DFT results

LAK on r2SCAN geometries predicts that a Ga atom (with a share of the trapped electrons; neighbours O at 1.85, 1.88 and 1.90 Å; nearest metal In at 2.64 Å; 1.59 Å from the defect) at an O vacancy (charge 0; the missing O was bonded to 1 In, 1 Ga and 1 Zn; nearest metals In at 1.4 Å, Ga at 1.6 Å, Zn at 2.3 Å, Zn at 2.8 Å and Zn at 3.0 Å) in a-InGaZnO$_4$ (remark: such values missed their lab check; a learned potential made the glass; the sign means little, as η is near 1) has a nuclear quadrupole coupling constant C_Q of ⁷¹Ga of -16.4 MHz and an EFG tensor asymmetry of 0.81.